We ran HSE06-D3(BJ)//r2SCAN+rVV10 on the etch step (*N)3Si(NH2) + HF(g) + H2O(g) → (*N)2SiF(NH2) + *NH + H2O(g) (HF breaking the Si-N back bond, with H2O as the proton's relay) on amorphous Si3N4 with NH2 and NH surface densities of 4.3 and 4.3 nm⁻² (initial coordination shell of the reacting Si: 4 N at 1.72, 1.75, 1.77 and 1.77 Å, scissile bond 1.77 Å, supercell area 1.16 nm²) (remark: its edge-sharing tetrahedra may be unusually reactive; one patch of a glass that a learned potential made; one site of one small amorphous model; the surface is metastable, as it has a lower form) and found that its computed post-step slab gap (thin slab, incl. surface states, free of gaseous products) is 4.51 eV, its highest occupied energy level of the slab relative to vacuum after the reaction step and removal of any gaseous product is -5.32 eV and its position of the slab's lowest empty electronic level after the step and loss of any gaseous product (vacuum level set to zero) is -0.81 eV.

We ran HSE06-D3(BJ)//r2SCAN+rVV10 on the etch step (*O)2Si(OH)2 + H2O(g) + NH3(g) → (*O)Si(OH)3 + *OH + NH3(g) (H2O breaking the Si-O back bond, with NH3 as the proton's relay; once the site has reacted with 1 H2O) on α-cristobalite SiO2(101) at a single-silanol coverage of 4.9 groups/nm² (lateral cell size: 1.63 nm²) (remark: the saddle covers only a later part of the step) and found that its computed band gap of the thin slab at the transition state, including surface states is 6.78 eV.

We ran r2SCAN+rVV10 on the etch step *Ga + *OH + HF(g) + HF(g) → *Ga-F + HF(g) + H2O(g) (HF turning OH into H2O, with a second HF as the proton's relay) on GaN(10-10) with each topmost Ga capped by one OH and each topmost N by one H (lateral cell size: 0.99 nm²) and found that its computed HOMO–LUMO gap of the thin slab before the step, including surface states is 2.88 eV and its computed post-step slab gap (thin slab, incl. surface states, free of gaseous products) is 2.88 eV.

We ran HSE06-D3(BJ)//r2SCAN+rVV10 on the etch step (*O)2(*SiH)SiH + H(g) → (*O)(*SiH)SiH• + *OH (H• breaking the Si-O back bond, from the O side; O inserted in two of its back bonds) on H-Si(100) surface (2×1, 1 H on each dimer atom) (lateral cell size: 1.18 nm²) (remark: its k-points omit Γ, so the gap may be too wide) and found that its computed HOMO–LUMO gap of the thin slab before the step, including surface states is 2.23 eV, its vacuum-referenced highest occupied eigenvalue of the slab prior to the step is -5.53 eV, its energy of the lowest unoccupied state of the initial slab, referenced to vacuum is -3.29 eV, its computed post-step slab gap (thin slab, incl. surface states, free of gaseous products) is 1.94 eV, its highest occupied energy level of the slab relative to vacuum after the reaction step and removal of any gaseous product is -5.40 eV and its position of the slab's lowest empty electronic level after the step and loss of any gaseous product (vacuum level set to zero) is -3.46 eV.